TS3 of aqueous Sn-O bond cleavage in Sn(OH)-OSnOH (a SnO cluster model) by H2O2 with its O-O bond intact, 3 further explicit waters, etchant at 1 mol/L, a path on which the metal first binds the new group; at this point: Sn-O breaks and H transfer; B3LYP-D4/C-PCM; Sn-O distance (bond to the leaving group) 3.161 Å; magnitude of the imaginary frequency 43 cm-1